1. monoclinic TaON (C2/m): r2SCAN static dielectric constant ε0 34.6
2. trigonal Sc₂O₂S (P3̄m1): r2SCAN static dielectric constant ε0 17.9
3. monoclinic Al₄TiO₈ (C2/m): r2SCAN static dielectric constant ε0 21.7
4. monoclinic Sr₂Hf₃S₈ (C2/m): r²SCAN and r²SCAN+rVV10 static dielectric constant ε0 17.2